crystal & symmetry & system & functional & remark & result \\
\hline
Zn5S2SeTe2 & I-4m2 & (100) surface, 4.0 Å film & GGA-PBEsol & - & surface energy σ 0.32 J m⁻² \\
MoPt5Cu4 & P4/mmm & - & HSE & - & calculated band gap 0.00 eV \\
FeMo₅Co intermetallic & Amm2 & - & MACE-MPA-0 (machine-learned potential) & - & enthalpy of formation 0.18 eV/atom \\
radium cadmium arsenide (RaCd₂As₂) & P3̄m1 & Si-for-As substitution, 8.33% Si & TASK & - & calculated max. energy gap near EF 0.851 eV; calculated energy separation between the highest filled and lowest empty states 0.000 eV \\
dysprosium tungsten boride (DyWB₄) & Pbam & (010) facet, 5.8 Å film & GGA-PBEsol & - & mean nearest-neighbour distance 1.927 Å; slab thickness between the outermost nuclei 4.218 Å; minimum nearest-neighbour distance 1.691 Å \\
ZrIrNiAl intermetallic & F4̄3m & - & GGA-PBEsol & - & mean density of states in a window of roughly ±0.4 eV centred on EF 0.664 states/eV per atom \\
RuRhCo & I4mm & - & r²SCAN & - & a 2.661 Å; c-axis length 10.86 Å \\
zirconium iridium telluride (Zr₆IrTe₂) & P31m & neutral Te-site vacancy, 27-atom cell, from the pure elements & OFR2 & doubtful: it includes the strain energy of another functional's geometry & formation energy E_f 4.36 eV \\
ordered PbS₀.₆Se₀.₄(110) & C2/m & 8.0 Å film & GGA-PBEsol & - & surface energy σ 0.43 J m⁻² \\
ordered Al₂S₂Te₀.₅Se₀.₅ & Cm & - & TASK & - & directionally averaged hole effective mass (harmonic mean) 0.410 m0 \\
Ti4C3Ge & P63/mmc & Hf substituting for Ti (6-fold site), 12.5% Hf & r²SCAN & - & mean density of states in a window of roughly ±0.4 eV centred on EF 0.273 states/eV per atom \\
niobium nickel germanide (NbNiGe) & Pnma & (010) facet, 3.7 Å film & SG4 & - & workfunction 4.35 eV \\